DFT results

Q: What does PBE+D3(BJ) give for Ga4TeSeS2 in P3m1 (-2.4% biaxial strain in the (0001) plane) (remark: without LO-TO splitting)?
A: The highest zone-center phonon frequency is 345 cm⁻¹.

Q: What does MACE-MPA-0 (machine-learned potential) give for LiBSe2 in P3m1 (-1.5% biaxial strain in the (0001) plane) (remark: without LO-TO splitting)?
A: The highest zone-center phonon frequency is 657 cm⁻¹.